| compound | space group | system | theory | remark | result |
|---|---|---|---|---|---|
| beta-SeO2 | - | - | r²SCAN+rVV10 | - | S11 at 0 K 7.19 1/TPa; S22 at 0 K 28.6 1/TPa; S33 at 0 K 49.7 1/TPa; S12 at 0 K -1.49 1/TPa; S13 at 0 K -0.72 1/TPa; S23 at 0 K -20.3 1/TPa |
| trigonal Na2GeTeO6 | P-31c | - | r2SCAN meta-GGA | - | most intense Raman peak 702 cm-1; area % of the strongest Raman peak 80; scattering efficiency of the most intense Raman band 280 ×10⁻⁹ per cm per sr; Raman scattering efficiency integrated over the whole spectrum 350 ×10⁻⁹ per cm per sr; average electronic permittivity εel 3.08 |
| Sr3MgTa2O9 | P-3m1 | holes | r²SCAN with spin–orbit coupling | - | (S²σ/τ)_max at T = 300 K 32 ×10¹⁰ W/(m K² s); (S²σ/τ)_max at T = 600 K 60 ×10¹⁰ W/(m K² s); (S²σ/τ)_max at T = 900 K 72 ×10¹⁰ W/(m K² s) |
| MgZn7Se8 | F-43m | - | r2SCAN meta-GGA | - | strongest infrared line wavenumber 198 cm-1; intensity of the strongest IR band 1491 km/mol; total IR intensity 3009 km/mol; highest longitudinal-optic (LO) polar mode frequency 320 cm-1 |
| wurtzite MgS | - | - | r2SCAN meta-GGA | signs depend on the cell's orientation | ionic part of the EO coefficient r33 1.44 pm/V; ionic part of the EO coefficient r13 -0.51 pm/V; ionic part of the EO coefficient r51 -0.44 pm/V |
| pilsenite (Bi4Te3) | - | - | r²SCAN with spin–orbit coupling | The undoped crystal's own electrons and holes change the coefficient by 10 μV/K or more up to 10¹⁹ per cm³ at 300 K, up to 10²⁰ at 600 K and up to 10²⁰ at 900 K, and the second set's often at heavier doping and lower temperature too. Those values, of which some even have their sign reversed, hang on the overlap, and on giving electrons and holes the same relaxation time. r2SCAN can close a real gap | undoped Seebeck coefficient α at 300 K (scattering rate ∝ DOS) -59 uV/K; undoped Seebeck coefficient α at 600 K (scattering rate ∝ DOS) -39 uV/K; undoped Seebeck coefficient α at 900 K (scattering rate ∝ DOS) -27 uV/K |
| triclinic Lu2CuS2O14Te2 | P-1 | - | r²SCAN and HSE06 | - | highest longitudinal-optic (LO) polar mode frequency 1235 cm-1 |
| orthorhombic yttrium copper sulfide YCuS2 | Pnma | - | r2SCAN meta-GGA | - | ⟨ħω_LO⟩ 36 meV |
| tetragonal SnMg2SiN4 | I-42m | - | r2SCAN meta-GGA | - | vibrational free energy at 50 K 86 meV/atom; vibrational free energy at 100 K 85 meV/atom; vibrational free energy at 200 K 80 meV/atom; vibrational free energy at 298 K 69 meV/atom; vibrational free energy at 600 K 3 meV/atom; vibrational free energy at 1000 K -137 meV/atom |
| CaY4Si3O13 | P63 | - | r2SCAN meta-GGA | - | vibrational free energy at 50 K 78 meV/atom; vibrational free energy at 100 K 77 meV/atom; vibrational free energy at 200 K 69 meV/atom; vibrational free energy at 298 K 54 meV/atom; vibrational free energy at 600 K -26 meV/atom; vibrational free energy at 1000 K -186 meV/atom |
| inverse spinel Zn2SnO4 | Imma | electrons | r²SCAN with spin–orbit coupling | - | thermopower at 900 K for a doping level of 1e+18 cm⁻³ -458 uV/K; thermopower at 900 K for a doping level of 1e+19 cm⁻³ -264 uV/K; thermopower at 900 K for a doping level of 1e+20 cm⁻³ -102 uV/K |
| hexagonal hafnium aluminum carbide Hf2Al3C4 | P63/mmc | - | r2SCAN meta-GGA | - | volume per atom 12 A^3/atom |